According to DFT (r2SCAN), the CMoNZr2(111) surface (space group P4/nmm, No. 129) has a specific surface energy of 2.24 J/m².
At the DFT (r2SCAN) level, Cu8GdMg2NaSe12Si4Te4 (space group Pm, No. 6) shows a formation enthalpy of -0.58 eV per atom.
According to r²SCAN+rVV10, HfKO6TiY (space group P2_1/c, No. 14) has a V/N of 13.0 Å3/atom.
At the DFT (r2SCAN) level, cubic O7V2Zr (space group Pa-3, No. 205) shows a shear modulus G of 32 GPa and an E of 84 GPa.
According to derived from HSE06, and from the study of self-trapping (r²SCAN, with the carrier's self-interaction removed), with any spin-orbit correction, Bi2Mo3O12 (space group P21/c) has a calculated energy gap, corrected for any spin-orbit coupling, minus the depth of the self-trapped electron state below the CBM of 1.95 eV.
According to DFT (r2SCAN), Ba4Sr5Mn8TiO27 (space group R-3m) has a compression modulus of 105 GPa.
According to r²SCAN+rVV10, La12CoNi9Ir2Al12 (space group P31m) has a shear modulus G of 35 GPa and an E of 93 GPa.
According to DFT (r2SCAN), Sr4YBiSe4 (space group I4/m) has a ρ_calc of 5.14 g/cc and an energy of cohesion of 4.44 eV per atom.
At the r²SCAN+rVV10 level, BiS2Tl (space group R-3m, No. 166) shows a formation enthalpy of -0.50 eV per atom.
At the DFT (r2SCAN) level, AsLuO4 (space group Cmcm, No. 63) shows a shear modulus G of 43 GPa and an E of 108 GPa.
At the DFT (r2SCAN) level, PrNbRu2 (space group P4/mmm) shows a shear modulus G of 48.3 GPa and an E of 131 GPa.
At the DFT (r2SCAN) level, the orthorhombic LaO3Sc(100) surface (space group Pnma, No. 62) shows a specific surface energy of 1.24 J/m².
At the band alignment in G0W0 (on r²SCAN's bands) level, the CO5Y2(110) surface (space group Cmcm, No. 63) shows a G₀W₀ ionization energy (IE) of the lowest-energy facet of 8.39 eV and a one-shot GW electron affinity at the most stable facet of 1.41 eV.
According to DFT (r2SCAN), the GaNi2Sb2(0001) surface (space group P-3m1, No. 164) (ISPIN = 1) has a work function Φ of 4.58 eV.
At the DFT (r2SCAN) level, Au17C17PSZr36 (space group Cm, No. 8) shows a V/N of 17.1 Å3/atom.
According to DFT (r2SCAN), As6Mg4NiRh6 (space group I-4m2, No. 119) has a ρ_calc of 7.78 g/cc, an E_hull (compound itself excluded from the hull) of -2 meV/atom, an energy of cohesion of 4.28 eV per atom and a density of states at the Fermi level of 0.36 per eV per atom.
According to HSEsol, AgIn23Sb8S48 (space group Pm) has a V/N of 22.9 Å3/atom.
At the hybrid DFT (HSE06) level, Mg2O4Si (space group R-3, No. 148) shows a calculated smallest direct gap of 6.11 eV, a ρ_calc of 2.68 g/cc and an E_hull (compound itself excluded from the hull) of 22 meV/atom. As measured, Mg2O4Si (forsterite, Pnma) has a band gap of 8.7 eV (300 K, normal-incidence specular reflectance) and a density of 3.22 g/cm³ (theoretical density).
According to DFT (r2SCAN), MnAs (space group P63/mmc) (elements: metals) has a minimum site-exchange energy of two unlike atoms of 3.62 eV.
At the r²SCAN+rVV10 level, CuLi2NdOSSe (space group Pmmn, No. 59) shows a formation enthalpy of -1.87 eV per atom.
According to r²SCAN+rVV10, Mn2O12Sc2Si (space group P-1, No. 2) has a magnetic moment per atom of 0.00 μ_B/atom.
At the DFT (r2SCAN) level, the GaLa2N3(010) surface (space group C2/c, No. 15) shows a specific surface energy of 1.07 J/m².
At the DFT (r2SCAN) level, AgBa4O12Ta3 (space group R-3m, No. 166) shows a ρ_calc of 7.86 g/cc, an E_hull (compound itself excluded from the hull) of 23 meV/atom and an energy of cohesion of 6.50 eV per atom.
According to DFT (PBEsol), Bi8Rb4SrW52Zr8 (space group P4/mmm, No. 123) has a magnetic moment per atom of 0.00 μ_B/atom.
At the r²SCAN+rVV10 level, the Ge2Sr7Te3(10-1) surface (space group C2/m, No. 12) shows a specific surface energy of 0.52 J/m².
According to DFT (r2SCAN), the Fe4Ge2HfSi2Zr3(001) surface (space group Pmm2, No. 25) has a specific surface energy of 1.94 J/m².
According to the study of doping limits (r²SCAN, against HSE06's band edges), Na8Bi7SbO24 (space group R3) has a lowest Fermi level attainable by p-type doping, referenced to the VBM of 2.07 eV and an n-type pinning energy below the CBM of -1.43 eV.
At the hybrid DFT (HSE06) level, AlBCu2O5 ludwigite shows a V/N of 9.2 Å3/atom.
At the DFT (r2SCAN) level, Mo2O8Zr (space group C2/c, No. 15) shows an energy of the self-trapped hole level above the valence band maximum of 1.63 eV and a self-trapped hole (STH) binding energy of 0.53 eV.
According to DFT (r2SCAN), the HfNa2O3(021) surface (space group C2/m, No. 12) has a specific surface energy of 1.04 J/m².
According to DFT (r2SCAN), PtSnZn (space group F-43m, No. 216) has a formation enthalpy of -0.49 eV per atom.
According to DFT (r2SCAN), Mg5Se4Te (space group I4/mmm, No. 139) has an electronic part of the relative permittivity at the r²SCAN level of 6.11.